Simulation summary

compound, space group, system, method, remark, result
V3Ta5, "P4/mmm, no. 123", -, OFR2, -, V/N 16 Å^3/atom
KTlSeS, "Ima2, no. 46", -, MS-PBEl, -, V/N 30 Å^3/atom
SO3, "Pnna, no. 52", -, r2SCAN, -, softest optical mode frequency at q = 0 (negative if unstable) 143.8 cm⁻¹; isotropic average of the lattice thermal conductivity tensor at 300 K 12.94 W/(m·K); average κL at 300 K (isotopically pure) 12.96 W/(m·K)
HfZr3Ge2N2, "P3m1, no. 156", -, r²SCAN+rVV10, doubtful: it includes the strain energy of another functional's geometry, formation energy from the elements -1.3 eV atom⁻¹
cuprite Cu2O, -, +3% shear strain between [110] and [001], HSE06, -, softest optical mode frequency at q = 0 (negative if unstable) 90.52 cm⁻¹
ZrSe2Br2, "C2/m, no. 12", -, r²SCAN+D3(BJ), -, formation energy from the elements -1.4 eV atom⁻¹
Rh2ZnIn, "P4/mmm, no. 123", -, r2SCAN, -, unit-cell edge length a 3.105 Å; lattice parameter c 6.155 Å; mass density 10.80 g/cm³; average distance from each atom to its closest neighbor 2.654 Å; shortest In–X distance (X in the first shell) 2.739 Å; distance from indium to the furthest atom in its first coordination sphere 3.105 Å
SrMgZnGa2, I-4m2, at 1 GPa, r2SCAN, -, relative volume change -1.877 %
GaAlInB2N5, Cm, -, PBEsol, -, electron band mass 0.36 m₀
MgO, "P3m1, no. 156", on the lattice of ZnO, rigid-ion Morse (force field), -, softest optical mode frequency at q = 0 (negative if unstable) 72.04 cm⁻¹
Pb3Si4Ge, Pm, -, r2SCAN, -, formation energy from the elements 0.3 eV atom⁻¹
Cd2Al2Se5, "P-3m1, no. 164", -, r²SCAN+D3(BJ), -, softest optical mode frequency at q = 0 (negative if unstable) 34.83 cm⁻¹
Zn4OTe2S, P-42m, -, MS2, -, density of electronic states g(E) within roughly 0.4 eV on either side of the Fermi level 0.134 states/eV per atom
I2BrF, "C2/m, no. 12", -, HSE06+D3(BJ), -, calculated bandgap 1.9 eV
ScNaSSe, "R3m, no. 160", -, PBEsol, -, V/N 23 Å^3/atom
TiTaMo2, "F-43m, no. 216", -, PET-OMat-S (machine-learned potential), without LO-TO splitting, highest optical phonon frequency at Γ 254 cm⁻¹
Y2CuAgC, "P4/mmm, no. 123", -, PBEsol, without LO-TO splitting, highest optical phonon frequency at Γ 703 cm⁻¹
La2NiCu3, "Pmm2, no. 25", -, BEEF-vdW, -, V/N 21 Å^3/atom
Zn2CuAl, Cmmm, -, PBEsol, -, V/N 14 Å^3/atom
B3AlP3As, "Amm2, no. 38", at 3 GPa, HSE06, without LO-TO splitting, highest optical phonon frequency at Γ 739 cm⁻¹
ZrTaAlC, "P-6m2, no. 187", -, PBEsol, -, calculated bandgap 0.0 eV
PbSn4SeTe4, I4mm, -, HSE06, -, V/N 32 Å^3/atom
CsRbCdZnF6, F-43m, -, AM05, doubtful, reciprocal of the direction-averaged inverse hole effective mass 1.083 m₀
Sn3Pt2S8Se2, "P3m1, no. 156", -, optPBE-vdW, -, reciprocal of the direction-averaged inverse hole effective mass 1.806 m₀